LiTiPb2O6 in #146, uniaxially strained by -3% along [1-100] by r²SCAN => calculated band gap Eg 0.0 eV
Zr5Ru4Co in #123, at p = 12 GPa by MS0 (remark: doubtful) => density of states within about 0.2 eV of the Fermi energy 0.366 states/eV per atom